1. Ti<sub>4</sub>Si<sub>3</sub>GeTe<sub>4</sub> (No. 121): PBEsol+DMFT maximum long-time d-shell magnetic moment in the paramagnetic phase 0.059 μB, largest instantaneous d-electron local moment 1.621 μB, quasiparticle mass renormalization 1.116
2. ScRuCo<sub>2</sub>C (No. 123), +2% biaxial strain in the (001) plane, other dimensions held: PBEsol+DMFT maximum long-time d-shell magnetic moment in the paramagnetic phase 0.384 μB, largest instantaneous d-electron local moment 1.492 μB, quasiparticle mass renormalization 1.787